Computed values

With DFT (PBEsol), we obtain for zb-Zn₀.₆₇Mg₀.₃₃O:Si with Si on 4.17% of cation sites and compensating cation vacancies on 4.17% (stress-free, one quasi-random Zn28Mg16Si2O48 cell) (remark: not checked against measurements) an energy relative to the wurtzite phase of 38.8 meV per formula unit.

Calculations on strontium and tin co-doped GaN, hexagonal BN-like polymorph with planarity enforced, 16.7% and 16.7% of cation sites respectively (stress-free, one quasi-random Ga32Sr8Sn8N48 cell) with r2SCAN+rVV10 (remark: not checked against measurements) yield an energy relative to the wurtzite phase of 363.7 meV per formula unit.

With r2SCAN meta-GGA, we obtain for zinc-blende Al₀.₆₇Sc₀.₃₃N co-doped with 4.17% Si on the cation sublattice and 4.17% C on the anion sublattice (stress-free, one quasi-random Al30Sc16Si2C2N46 cell) (remark: not checked against measurements) an energy relative to the wurtzite phase of 101.2 meV per formula unit.

With DFT-LDA, we obtain for rock salt Al0.67Sc0.33N with As on 4.17% of the anion sites (stress-free, one quasi-random Al32Sc16N46As2 cell) (remark: the same calculation in r2SCAN+rVV10 missed its lab check) an energy relative to the wurtzite phase of 102.8 meV per formula unit.